Compound	Case	Theory	Remark	Isotropic hyperfine coupling constant of ¹⁷⁷Hf [MHz]	Axial part (A∥ − A_iso)/2 of the ¹⁷⁷Hf hyperfine tensor [MHz]
baddeleyite-type HfO₂	Moᵢ defect, charge +1, spin 1/2, about C1 symmetry, nucleus: Hf with 7 O at 2.10 to 2.26 Å, 2.85 Å from the atom with the most spin	PBEsol on HSE06 geometries	hardly checked against measurements for such a metal; the isotropic part lacks core polarization	-3.94	0.27